{"compound": "Nb2Co2In(101) slab", "space_group": "P4/mbm", "system": "4.2 Å thick film", "method": "HISS", "average DOS within approximately ±0.2 eV of the Fermi level [states/eV per atom]": 0.499}
{"compound": "xifengite (Fe5Si3)", "method": "PBEsol+DMFT", "maximum PM-phase persistent d-shell moment [μ_B]": 0.906, "maximum short-time (τ = 0) d-shell moment [μ_B]": 1.917}
{"compound": "Sr2SbBr(101) slab", "space_group": "I41/amd", "system": "11.6 Å thick film", "method": "GGA-PBEsol", "ionization potential [eV]": 2.99}
{"compound": "CaMg2Pt9", "space_group": "R-3m", "system": "neutral Pt vacancy (6-fold site), 36-atom cell", "method": "HSE06 hybrid DFT", "average DOS within approximately ±0.4 eV of the Fermi level [states/eV per atom]": 0.493}
{"compound": "NbFeGe", "space_group": "Pnma", "method": "vdW-DF", "average DOS within approximately ±0.4 eV of the Fermi level [states/eV per atom]": 0.782}
{"compound": "Zr2Ti6Si7Ge", "space_group": "Cm", "system": "V_Ti^{0} (site 4 of 5), pure-element reservoirs, 32-atom supercell", "method": "r2SCAN+SOC", "remark": "doubtful: it includes the strain energy of another functional's geometry", "energy of formation [eV]": 3.37}
{"compound": "Mg3Y3Cu2Ga", "space_group": "P-62m", "system": "(10-10) surface, 12.9 Å film", "method": "r2SCAN+D3(BJ)-ATM", "work function Φ [eV]": 3.16}
{"compound": "Co4Ni", "space_group": "I4/m", "method": "vdW-DF-C09", "remark": "doubtful: it includes the strain energy of another functional's geometry", "E_f [eV/atom]": 0.01}
{"compound": "MgTaGe", "system": "film, in (001) orientation,, ca. 14 Å thick, in the ordered crystal's own setting, outermost Mg sites occupied by In", "method": "r2SCAN meta-GGA", "average DOS within approximately ±0.2 eV of the Fermi level [states/eV per atom]": 0.551}
{"compound": "TaNb3Ru2", "space_group": "Amm2", "method": "r2SCAN meta-GGA", "Voigt–Reuss–Hill shear modulus [GPa]": 67.35, "VRH-averaged elastic modulus E [GPa]": 184.2, "formation energy referenced to the I4/mmm phases of Ta2Ru and Nb2Ru [meV atom⁻¹]": -1.347, "Voigt-Reuss-Hill Poisson ratio ν_VRH": 0.367, "polycrystalline longitudinal elastic wave velocity vl [km/s]": 5.386, "polycrystalline transverse sound velocity [km/s]": 2.465}
{"compound": "Ru4Ni3(001) slab", "space_group": "C2/m", "system": "15.2 Å thick film", "method": "r2SCAN+rVV10", "work function Φ [eV]": 4.78}
{"compound": "Ti2RhSi2", "space_group": "P4/mbm", "method": "MACE-MPA-0 (machine-learned potential)", "remark": "without LO-TO splitting", "maximum zone-center phonon frequency (no LO-TO splitting) [cm-1]": 385}
{"compound": "GeGa2O4", "space_group": "Ama2", "system": "Sn_Ga, on 1 of 12 sublattice sites", "method": "PET-OMat-S (machine-learned potential)", "substitution energy E_sub [eV]": 2.17}
{"compound": "ZrTe2 (zirconium(IV) telluride)", "space_group": "R-3m", "system": "2D form, 1-layer", "method": "DFT-LDA", "cleavage energy [J m⁻²]": 0.22}
{"compound": "Ir3RhAl4", "space_group": "I4/mmm", "method": "GGA-PBEsol", "average DOS within approximately ±0.2 eV of the Fermi level [states/eV per atom]": 0.292, "Voigt–Reuss–Hill shear modulus [GPa]": 109.5, "VRH-averaged elastic modulus E [GPa]": 284.8, "elastic tensor component C11 [GPa]": 399.7, "elastic tensor component C12 [GPa]": 131.8, "elastic tensor component C13 [GPa]": 183.8}
{"compound": "W3Rh5", "space_group": "Amm2", "system": "Re_W (site 1 of 3), on 1 of 12 sublattice sites", "method": "HSE06 hybrid DFT", "substitution energy E_sub [eV]": 0.24}
{"compound": "Cd2SnO4", "space_group": "Pbam", "system": "Co substituting for Sn, 1 in 4", "method": "HSE06 hybrid DFT", "calculated max. energy gap near EF [eV]": 2.232, "calculated gap between the highest occupied and lowest unoccupied levels [eV]": 2.232, "total spin moment per cell [μ_B]": 1, "largest single-site spin moment (m_max) [μ_B]": 1.129}
{"compound": "PdPt5AlIn", "space_group": "Immm", "method": "GGA-PBEsol", "polycrystalline longitudinal elastic wave velocity vl [km/s]": 4.517, "polycrystalline transverse sound velocity [km/s]": 2.221, "ΘD (elastic) [K]": 299.7}
{"compound": "ScMoO2", "space_group": "R-3m", "method": "CHGNet 0.3.0 (machine-learned potential)", "remark": "without LO-TO splitting", "maximum zone-center phonon frequency (no LO-TO splitting) [cm-1]": 473}
{"compound": "Sr3MnN3(0001) slab", "space_group": "P63/m", "system": "10.4 Å thick film", "method": "GGA-PBEsol", "average DOS within approximately ±0.2 eV of the Fermi level [states/eV per atom]": 0.428, "near-EF spin polarization [%]": 75.89, "largest single-site spin moment (m_max) [μ_B]": 1.043}
{"compound": "HfTaMnAu9", "space_group": "I4/mmm", "method": "DFT-LDA", "average DOS within approximately ±0.4 eV of the Fermi level [states/eV per atom]": 0.978, "near-EF spin polarization [%]": -16.82, "largest single-site spin moment (m_max) [μ_B]": 4.149}
{"compound": "Hf2CoSn(010) slab", "space_group": "P21/m", "system": "5.4 Å thick film", "method": "r2SCAN meta-GGA", "average DOS within approximately ±0.2 eV of the Fermi level [states/eV per atom]": 0.682}
{"compound": "CoPt2Ni2Si4(11-20) slab", "space_group": "P3m1", "system": "3.9 Å thick film", "method": "HSE06 hybrid DFT", "calculated E_gap [eV]": 0.00}
{"compound": "SnHfSe3", "space_group": "P21/m", "system": "sheet, 2 layers", "method": "TASK", "ionization potential [eV]": 4.99}
{"compound": "InGa4Bi(11-20) slab", "space_group": "P6/mmm", "system": "4.7 Å thick film", "method": "GGA-PBEsol", "surface energy σ [J m⁻²]": 0.50}
{"compound": "Ni4ZnO8", "space_group": "R-3m", "system": "Ir_Ni (site 1 of 2), on 1 of 8 sublattice sites", "method": "r2SCAN+rVV10", "remark": "not the ground state; doubtful: the cells may differ in a second way, such as a distortion that only some of them made, so their differences needn't come from the stated change", "substitution energy E_sub [eV]": 1.06}
{"compound": "MnAu2Ga(110) slab", "space_group": "Fm-3m", "system": "4.5 Å thick film", "method": "DFT-LDA", "average DOS within approximately ±0.2 eV of the Fermi level [states/eV per atom]": 0.541, "largest single-site spin moment (m_max) [μ_B]": 4.012}
{"compound": "Sc2GaAlN4", "space_group": "I-4", "system": "neutral Al vacancy, 32-atom cell", "method": "HISS", "calculated max. energy gap near EF [eV]": 2.132, "calculated gap between the highest occupied and lowest unoccupied levels [eV]": 0.000, "total spin moment per cell [μ_B]": 1, "largest single-site spin moment (m_max) [μ_B]": 0.188}
{"compound": "TaMoS4", "space_group": "Pc", "method": "r2SCAN+D3(BJ)", "average layer spacing d_avg [Å]": 6.050}
{"compound": "CuBC4N4", "space_group": "P-43m", "system": "Se substituting for Cu, 1 in 4", "method": "HSE06 hybrid DFT", "calculated max. energy gap near EF [eV]": 2.571, "calculated gap between the highest occupied and lowest unoccupied levels [eV]": 1.402, "total spin moment per cell [μ_B]": 1, "largest single-site spin moment (m_max) [μ_B]": 0.338}
{"compound": "MoP2 (molybdenum diphosphide)", "space_group": "Cmc21", "system": "Cd_Mo, on 1 of 12 sublattice sites", "method": "r2SCAN meta-GGA", "average DOS within approximately ±0.4 eV of the Fermi level [states/eV per atom]": 0.222}
{"compound": "NiWO4", "space_group": "P2/c", "method": "SCAN+rVV10", "remark": "not the ground state", "magnetization M [μB/atom]": 0.33}